Simulation summary

With RPBE//r²SCAN+rVV10, we obtain for the reaction MoO2Cl2 → MoOCl2* + O* on bare cubic TaN(100), distorted (1.54 nm² cell) (remark: not checked against measurements; a structure isn't fully relaxed; its electronic state is in doubt; other bonds change too; the ideal slab's distortion is peculiar to this cell; the product is barely a minimum) a ΔEr for forming the adsorbed products from the non-interacting reactants of -3.03 eV.

With RPBE//r²SCAN+rVV10, we obtain for the reaction SiH2(g) → SiH2* (addition to dangling bonds; the Si atom bridges the two sites) at the two atoms of one dimer (bare Ge and bare Ge) on chlorine-passivated (2×1) reconstruction of the silicon (001) surface, outside the reaction site (lateral cell area of 2.36 nm²) (remark: not checked against measurements; a structure isn't fully relaxed) an energy change on going from the separated reactants to the product of -2.60 eV.

Calculations on the dissociation of adsorbed CHCHCH into adsorbed C₂H₂ and CH on the Si-terminated TaSi₂(10-12) surface with r²SCAN+rVV10//rev-vdW-DF2 (remark: not checked against measurements) yield a reaction energy at infinite separation of the adsorbed species of 0.33 eV.

Calculations on the reaction C-H* + RuO4 → C-(RuO4·H)* at a full inhibitor layer of butyltrihydroxysilane (bound by Si(nBu)(OH)3 → SiC4H11O3* + H*; 2.8 per nm²) on methylated amorphous SiO2 (a model of SiOCH), with 2.8 Si-CH3 and 1.4 OH per nm² (1.45 nm² cell) with HSE06-D3(BJ)//r²SCAN+rVV10 (remark: not checked against measurements; one patch of a glass that a learned potential made; the slab may have a lower form) yield a ΔEr for forming the adsorbed products from the non-interacting reactants of -1.67 eV.

With r²SCAN+rVV10//rev-vdW-DF2, we obtain for the reaction iPr-dad* → CH3CH(CH3)NCHCHNC(CH3)CH3* + H* on Ni/Si-terminated NiSi(111) (iPr-dad: 1,4-diisopropyl-1,4-diazabutadiene) (remark: not checked against measurements; the surface itself rearranges) a reaction energy at infinite separation of the adsorbed species of 0.12 eV.

With rev-vdW-DF2, we obtain for the decomposition of surface-bound CH₃NC(CH₃)NCH₂ to surface-bound CH₃NC(CH₃)NCH and hydrogen adatom on Ni(111) (remark: not checked against measurements) a reaction energy at infinite separation of the adsorbed species of -0.09 eV.

Calculations on the formation of RuO* and hfac* from RuO(hfac)* on the Ru(0001) substrate (hfac: hexafluoroacetylacetonate) with r²SCAN+rVV10//rev-vdW-DF2 (remark: this method puts whole depositions too far uphill) yield a reaction energy at infinite separation of the adsorbed species of 0.18 eV.

Calculations on the reaction CHNH₂* → NH₂* + CH* on Si-terminated IrSi(011) (axes b < a < c) with RPBE//rev-vdW-DF2 (remark: not checked against measurements) yield a reaction energy at infinite separation of the adsorbed species of 0.00 eV.

With r²SCAN+rVV10//rev-vdW-DF2, we obtain for the decomposition of chemisorbed or physisorbed AlFI₂ to surface-bound AlI₂ and F on Al/Ir-terminated IrAl(110) (remark: this method puts whole depositions too far uphill) a reaction energy at infinite separation of the adsorbed species of 1.55 eV.

With rev-vdW-DF2, we obtain for splitting of chemisorbed SiCl₃F into adsorbed SiCl₂F and a chlorine adatom on Si-terminated NiSi₂(111) (remark: not checked against measurements) a reaction energy at infinite separation of the adsorbed species of -0.92 eV.

With RPBE//rev-vdW-DF2, we obtain for the reaction cyclo[CCH2CHCHCHCHCHCH]* → CH2CCHCHCHCHCHCH* on Al-terminated θ-CuAl2(001) (remark: not checked against measurements) a reaction energy at infinite separation of the adsorbed species of -0.64 eV.

With RPBE//rev-vdW-DF2, we obtain for splitting of chemisorbed MoBr₄ into adsorbed MoBr₃ and a bromine adatom on Si-terminated Mo₃Si(110) (remark: this method puts whole depositions too far uphill) a reaction energy at infinite separation of the adsorbed species of -0.50 eV.

Calculations on the reaction Si-Si + H2O → Si-OH + H-Si of one molecule with one Si-Si bond in hydrogenated amorphous silicon carbide (a-SiC:H, 42 at.% H, Si₄₀C₄₄H₆₀ cell) (at one 2.49 Å bond picked for a low product, with the attacked Si bonded to 1 H, 2 C and 1 Si, and the leaving Si to 3 C and 1 Si at angles of 98°, 107° and 135° to the bond) with r²SCAN+rVV10 (remark: this method missed its lab check on reaction energies; the glass is a bond-switching model) yield an overall reaction energy from the free gas molecule and guest-free glass to the product (negative if downhill) of -1.60 eV.

With RPBE//rev-vdW-DF2, we obtain for the reaction Ir(chd)* → Ir(cyclo[CH2CHCHCHCHCH])* + H* on Ir(211) (chd: 1,3-cyclohexadiene) (remark: this method puts whole depositions too far uphill) a reaction energy at infinite separation of the adsorbed species of -0.48 eV.

With RPBE//rev-vdW-DF2, we obtain for the reaction RhH(PF3)2* → RhH(PF3)* + PF3* on Rh(111) (remark: this method puts whole depositions too far uphill; a bond is so stretched that an adsorbate may be little more than its pieces; a ligand is bound by another atom than usual) a reaction energy at infinite separation of the adsorbed species of -0.08 eV.

With optB88-vdW//rev-vdW-DF2, we obtain for the reaction MoH2Cp2* → MoH2(cyclo[CCHCHCHCH])(Cp)* + H* on Si-terminated hexagonal MoSi2(10-11) (remark: this method puts whole depositions too far uphill) a reaction energy at infinite separation of the adsorbed species of -1.26 eV.

With rev-vdW-DF2//r²SCAN+rVV10, we obtain for the etch step *Cu + *F → CuF(g) (the Cu is an adatom, and takes F from the terrace) on Cu(100) with 1.0 F per nm² on its terrace (1.01 nm² cell) (remark: not checked against measurements) an energy of reaction with the products at infinite separation of 2.74 eV, a surface reaction energy before product desorption of 0.06 eV and an E_des of the gaseous product of 2.68 eV.

Calculations on the decomposition of chemisorbed or physisorbed CH₃NH₂ to surface-bound CH₃NH and H on Co/Si-terminated CoSi₂(110) with optB88-vdW//rev-vdW-DF2 (remark: not checked against measurements) yield a reaction energy at infinite separation of the adsorbed species of -0.33 eV.

Calculations on the reaction Al(N(CH3)2)(CH3)2* → Al(CH3)2* + N(CH3)2* on Mo(321) with rev-vdW-DF2 (remark: this method puts whole depositions too far uphill) yield a reaction energy at infinite separation of the adsorbed species of -0.64 eV.

Calculations on the etch step (*Ge)2(*GeCl)SiCl → the surface without it + SiCl2(g) (SiCl2 leaving, with its neighbour's Cl; Ge in place of three of the site's Si neighbours) on Si(100)(2×1)-Cl, one Cl atop each dimer atom (A = 1.18 nm² per surface cell) with HSE06-D3(BJ)//r²SCAN+rVV10 (remark: not checked against measurements; for the first to leave a perfect terrace) yield a surface reaction energy before product desorption of 3.75 eV.

Calculations on the reaction [C8H17O3P]H* + MoCl5 → [C8H17O3P]MoCl4* + HCl at a full inhibitor layer of octylphosphonic acid (bound by OctPO3H2 + NH2* → PC8H18O3* + NH3; 4.3 per nm²) on amorphous Si₃N₄, surface groups: 4.3 NH₂/nm² + 4.3 NH/nm² (slab cell with a surface area of 1.16 nm²) with rev-vdW-DF2//r²SCAN+rVV10 (remark: not checked against measurements; a chelated product may be lower; its edge-sharing tetrahedra may be unusually reactive; one patch of a glass that a learned potential made; the slab has a lower form) yield a ΔE_rxn (separated reactants → separated products) of 2.13 eV.

With RPBE//rev-vdW-DF2, we obtain for O loss from adsorbed MoO₂Br to give MoOBr* and O* on β-Mo₂N(001) with Mo/N termination (remark: this method puts whole depositions too far uphill) a reaction energy at infinite separation of the adsorbed species of 0.41 eV.

Calculations on the reaction Me-amd* → CH3NC(CH3)NCH2* + H* on Al/Ni-terminated NiAl(110) (Me-amd: N,N'-dimethylacetamidinate) with r²SCAN+rVV10//rev-vdW-DF2 (remark: not checked against measurements) yield a reaction energy at infinite separation of the adsorbed species of 0.05 eV.

With optB88-vdW//rev-vdW-DF2, we obtain for splitting of chemisorbed AlH₃Cl into adsorbed AlH₃ and a chlorine adatom on Al-terminated Al₃Ta(110) (remark: this method puts whole depositions too far uphill) a reaction energy at infinite separation of the adsorbed species of -0.08 eV.